trigonal MnSrF6 (space group P-31c, #163) was studied in r2SCAN+U, where its electron density of states mass equals 25 m_e, its effective density of conduction states at 300 K equals 3.2e+21 per cm³, its distance to the next conduction band of its spin equals 0.00 eV, its hole mass equals 14 m_e, its hole density of states mass equals 19 m_e and its effective density of valence states at 300 K equals 2e+21 per cm³.
Within r2SCAN+rVV10, Tl2ZnSnCl6 (space group P1) is found to have an electron density of states mass of 1.5 m_e, an effective density of conduction states at 300 K of 4.6e+19 per cm³, a distance to the next conduction band of 0.53 eV, a hole mass of 1.2 m_e, a hole density of states mass of 2.4 m_e and an effective density of valence states at 300 K of 9.1e+19 per cm³.
tetragonal WCaLiF8 (space group I-4, #82) was studied in r2SCAN+U, where its electron density of states mass equals 5.7 m_e, its effective density of conduction states at 300 K equals 3.5e+20 per cm³, its distance to the next conduction band of its spin equals 1.35 eV, its distance to the conduction bottom of the other spin equals 0.47 eV, its hole mass equals 23 m_e and its hole density of states mass equals 14 m_e.
Within r2SCAN+rVV10, rhombohedral Ag3Na2RbSb2 (space group R-3m, #166) is found to have an electron density of states mass of 0.78 m_e, an effective density of conduction states at 300 K of 1.7e+19 per cm³, a distance to the next conduction band of 0.40 eV, a hole mass of 0.41 m_e, a hole density of states mass of 0.70 m_e and an effective density of valence states at 300 K of 1.5e+19 per cm³.